First-principles data

monoclinic AuPSb2 (space group Cm) / DFT-r2SCAN / formation energy from the elements: 0.0 eV atom⁻¹
monoclinic nickel palladium iodide (NiPd2I6) (space group C2/m) / r2SCAN+U+rVV10 / net magnetization: 0.0 Bohr magnetons per atom
PbHg2TeO6 (space group R-3) / r2SCAN shifted to the HSE06 gap / ordinary refractive index at 589 nm: 2.59 / index of refraction for c-polarized light (589 nm): 2.36
orthorhombic bismuth copper indium selenide (Bi2CuInSe5) (space group Cmc21) / r2SCAN+rVV10 / magnitude of CQ(In): 177 MHz / highest-frequency In NQR line: 29.4 MHz
triclinic intermetallic MnAu8Ga2 (space group P-1) / DFT-r2SCAN / net magnetization: 0.4 Bohr magnetons per atom
Ag3Sb (space group Pmm2) / DFT-r2SCAN / average Ag Bader charge: -0.01 e / average Sb Bader charge: 0.02 e
trigonal intermetallic RhCu2Al3 (space group P-3m1) / DFT-r2SCAN / formation energy from the elements: -0.6 eV atom⁻¹
cubic EuKO6RaW (space group F-43m) / DFT-r2SCAN / effective density of states at the valence band edge at room temperature: 1.4e+20 cm⁻³ / valence-band separation Ev1 − Ev2 within the VBM spin channel: 0.00 eV / energy distance to the opposite-spin VBM: 0.35 eV
cubic intermetallic LaPdCu4 (space group F-43m) / DFT-r2SCAN / real part of the dielectric function at 633 nm: 2.0 / absorptive part ε2 of the complex permittivity for 633 nm light: 18
rhombohedral Ge3SSc8Se4 (space group R-3m) / DFT-r2SCAN / volume-specific absorption cross-section σ_abs/V of a small sphere in H₂O (400–700 nm): 17 μm²/μm³ / volume-specific absorption cross-section σ_abs/V of a small sphere in H₂O (700–1350 nm): 7.1 μm²/μm³
RbAgNdCl5 (space group C2/c) / r2SCAN+rVV10 / volume per atom: 31 A^3/atom
tetragonal calcium nickel oxide (CaNi2O4) (space group I41/amd) / r2SCAN+U / magnitude of CQ(Ni): 5.36 MHz / highest-frequency Ni NQR line: 3.03 MHz / principal EFG component Vzz at the O site: -9.06 ×10²¹ V/m² / quadrupole asymmetry parameter for oxygen: 0.13 / magnitude of CQ(O): 5.61 MHz / highest-frequency O NQR line: 1.68 MHz
orthorhombic intermetallic Y2RhSn4 (space group Amm2) / DFT-r2SCAN / bare plasma frequency ωpl: 3.69 eV / √⟨v_F²⟩: 5.22 ×10⁵ m/s / ρ0 × λ: 20.0 ×10⁻¹⁶ Ω m² / ωp,min: 2.59 eV / maximum plasma energy ħω_p: 4.38 eV / ρ0λ along the best axis: 13.9 ×10⁻¹⁶ Ω m²
K2Ga4O7 (space group P-31m) / DFT-HSE06 / calculated E_gap: 4.9 eV
monoclinic calcium aluminum germanide (Ca2AlGe2) (space group C2/m) / DFT-r2SCAN / spectral reflectance R(λ) at 450 nm: 49 % / spectral reflectance R(λ) at 550 nm: 47 % / spectral reflectance R(λ) at 633 nm: 47 % / spectral reflectance R(λ) at 650 nm: 47 %
orthorhombic rubidium lithium hafnium oxide (Rb2Li14Hf3O14) (space group Immm) / r2SCAN shifted to the HSE06 gap / long-wavelength limit of the optical refractive index n∞: 1.76 / optical dielectric constant: 3.10 / real refractive index (589 nm): 1.78 / long-wavelength Δn: 0.002 / 589 nm birefringence: 0.002 / Abbe coefficient: 49